First-principles data

Calculations on Mg2MnWO6 in P2_1/c, No. 14 ((001)-layered antiferromagnetic order) with PBEsol+SOC (remark: doubtful: it includes the strain energy of another functional's geometry) yield an energy relative to the ferromagnetic start of -17.54 meV per Mn atom.

Calculations on melilite-type Sr2MnGe2OS6 (without spin polarization) with PBEsol yield an energy relative to the ferromagnetic start of 1681 meV per Mn atom.